Computed values

K3SbO4 in P2/c / r2SCAN+rVV10 / bulk modulus K: 60 GPa
Pd3Nb13 in Amm2 / DFT (r2SCAN) / formation energy: -0.11 eV atom⁻¹
Al3CuSb2Te2 (0 0 1) in P-4m2 / DFT (r2SCAN) / VBM depth below vacuum: 5.46 eV
SnCePN in R-3m / r2SCAN+rVV10 / density: 5.98 g cm⁻³ / formation energy with respect to competing phases: 90 meV/atom / cohesive energy Ec: 5.10 eV atom⁻¹
Sr2Cu3O5 in Cmmm / r2SCAN+U / density: 5.61 g cm⁻³ / formation energy with respect to competing phases: 10 meV/atom
Mg2SrBa3Te2O12 in R3m / DFT (r2SCAN) / formation energy: -2.54 eV atom⁻¹
ordered Hf0.25Zr0.75O2 in P1 / r2SCAN+rVV10 / average volume per atom: 11.2 Å^3/atom
AlGeTe3 in R-3 / r2SCAN+D4 / computed Eg^dir: 1.56 eV